## bare cobalt(0001), tricarbonyl(cycloheptatriene)molybdenum adsorbed, 0.84 nm² cell
r2SCAN+rVV10 results
shortest distance from the molecule's C to the surface's Co: 1.83 Å
shortest distance from the molecule's Mo to the surface's Co: 2.62 Å
shortest distance from the molecule's O to the surface's Co: 2.08 Å
elongation of the molecule's most stretched Mo-C bond on adsorption: 11 %
net Bader charge of the adsorbed molecule: -1.56 e